First-principles data

gaseous P(NHMe)3, name: tris(methylamino)phosphine | ωB97M-V//ωB97X-D3(BJ) (remark: not checked against measurements) | vertical ionization energy 7.92 eV | adiabatic IP 7.12 eV
gaseous Pt(MeCp)HMe2, name: hydridodimethyl(methylcyclopentadienyl)platinum | ωB97M-V//ωB97X-D3(BJ) (remark: not checked against measurements) | vertical ionization energy 8.08 eV | adiabatic ionization potential with rearrangement of the cation 7.07 eV | adiabatic electron affinity including structural rearrangement of the anion 0.11 eV | vertical electron detachment energy of the rearranged anion 2.11 eV